{"compound": "monoclinic ordered In0.125Al0.875N", "space_group": "#8", "system": "As-on-In substitution (AsIn), an ordered alloy", "method": "HSE", "closest arsenic–nitrogen distance, charge state +2 [Å]": 1.80, "off-centre displacement of the As atom at charge +2 [Å]": 0.03, "closest arsenic–nitrogen distance, charge state 0 [Å]": 1.90, "off-centre displacement of the As atom at charge 0 [Å]": 0.02}
{"compound": "monoclinic Al7BN8", "space_group": "#8", "system": "As-on-Al substitution (AsAl), an ordered alloy, on the 4b site with 4 N neighbours at a mean 1.90 Å", "method": "DD-RSH-CAM", "remark": "this charge state isn't settled", "closest arsenic–nitrogen distance, charge state +2 [Å]": 1.74, "off-centre displacement of the As atom at charge +2 [Å]": 0.13, "closest arsenic–nitrogen distance, charge state 0 [Å]": 1.90, "off-centre displacement of the As atom at charge 0 [Å]": 0.29, "closest arsenic–nitrogen distance, charge state -2 [Å]": 1.99, "off-centre displacement of the As atom at charge -2 [Å]": 0.50}
{"compound": "orthorhombic Si2CN4", "space_group": "#41", "system": "As interstitial (As_i)", "method": "HSE", "closest arsenic–nitrogen distance, charge state +3 [Å]": 2.00, "closest arsenic–nitrogen distance, charge state +2 [Å]": 2.00, "closest arsenic–nitrogen distance, charge state +1 [Å]": 1.89, "closest arsenic–carbon distance, charge state 0 [Å]": 1.90, "closest arsenic–carbon distance, charge state -1 [Å]": 1.93, "closest arsenic–carbon distance, charge state -2 [Å]": 1.97}
{"compound": "YAl3N4", "space_group": "Cm", "system": "As on N's site, an ordered alloy, on the 2a site with 4 Al neighbours at a mean 2.02 Å", "method": "r²SCAN", "closest arsenic–nitrogen distance, charge state +3 [Å]": 1.82, "off-centre displacement of the As atom at charge +3 [Å]": 0.21, "closest arsenic–nitrogen distance, charge state +2 [Å]": 1.91, "off-centre displacement of the As atom at charge +2 [Å]": 0.14, "closest arsenic–aluminum distance, charge state +1 [Å]": 2.46, "off-centre displacement of the As atom at charge +1 [Å]": 0.23}
{"compound": "β-Si3N4", "system": "As-on-N substitution (AsN), on the 6h site with 3 Si neighbours at a mean 1.74 Å", "method": "DD-RSH-CAM", "remark": "this charge state isn't settled", "closest arsenic–nitrogen distance, charge state +4 [Å]": 2.09, "off-centre displacement of the As atom at charge +4 [Å]": 1.63, "closest arsenic–nitrogen distance, charge state +3 [Å]": 2.30, "off-centre displacement of the As atom at charge +3 [Å]": 1.41, "closest arsenic–silicon distance, charge state +2 [Å]": 2.30, "off-centre displacement of the As atom at charge +2 [Å]": 1.24}
{"compound": "monoclinic ordered Sc0.125Al0.875N", "space_group": "#8", "system": "As-on-Sc substitution (AsSc), an ordered alloy", "method": "HSE", "closest arsenic–nitrogen distance, charge state 0 [Å]": 1.90, "off-centre displacement of the As atom at charge 0 [Å]": 0.04, "closest arsenic–nitrogen distance, charge state -2 [Å]": 1.96, "off-centre displacement of the As atom at charge -2 [Å]": 0.55}
{"compound": "wurtzite GaN", "space_group": "#186", "system": "As interstitial (As_i)", "method": "HSE", "closest arsenic–nitrogen distance, charge state +3 [Å]": 1.78, "closest arsenic–nitrogen distance, charge state +1 [Å]": 1.86, "closest arsenic–nitrogen distance, charge state 0 [Å]": 1.76, "closest arsenic–nitrogen distance, charge state -1 [Å]": 1.83}
{"compound": "BN", "space_group": "F-43m", "system": "interstitial As", "method": "DD-RSH-CAM", "remark": "the guest may have taken a host atom's site", "closest arsenic–nitrogen distance, charge state +4 [Å]": 1.75, "closest arsenic–nitrogen distance, charge state +3 [Å]": 1.77, "closest arsenic–nitrogen distance, charge state +1 [Å]": 1.77, "closest arsenic–boron distance, charge state 0 [Å]": 1.83, "closest arsenic–boron distance, charge state -1 [Å]": 1.83}
{"compound": "2H-AlN", "system": "As-on-Al substitution (AsAl)", "method": "HSE", "closest arsenic–nitrogen distance, charge state +2 [Å]": 1.81, "off-centre displacement of the As atom at charge +2 [Å]": 0.01, "closest arsenic–nitrogen distance, charge state 0 [Å]": 1.91, "off-centre displacement of the As atom at charge 0 [Å]": 0.00, "closest arsenic–nitrogen distance, charge state -2 [Å]": 1.99, "off-centre displacement of the As atom at charge -2 [Å]": 0.51}
{"compound": "sinoite (Si2ON2)", "system": "As-on-Si substitution (AsSi)", "method": "r²SCAN", "closest arsenic–nitrogen distance, charge state -1 [Å]": 1.90, "off-centre displacement of the As atom at charge -1 [Å]": 0.39, "closest arsenic–nitrogen distance, charge state -3 [Å]": 1.95, "off-centre displacement of the As atom at charge -3 [Å]": 0.65, "closest arsenic–nitrogen distance, charge state -4 [Å]": 1.97, "off-centre displacement of the As atom at charge -4 [Å]": 1.31}